DFT results

We ran r²SCAN+rVV10 on a shorted capacitor of tetragonal (P4mm) KNbO3 (001) between TiN(001) electrodes (17 cation planes thick, ending in KO, rock-salt TiN strained to fit the film, started as one domain, polarity named as it started, at the interface that the polarization points toward) (remark: not checked against measurements; the electrode is strained by up to 6.0%; the film split into two opposed domains, so its polarization and field are only means) and found that its number of contacts per unit area between film O and electrode Ti atoms is 6.3 per nm², its closest O(film)···Ti(electrode) contact is 1.76 angstrom, its average O(film)–Ti(electrode) bond length is 1.76 angstrom, its number of contacts per unit area between film K and electrode Ti atoms is 31.7 per nm², its closest K(film)···Ti(electrode) contact is 3.03 angstrom and its average K(film)–Ti(electrode) bond length is 3.43 angstrom.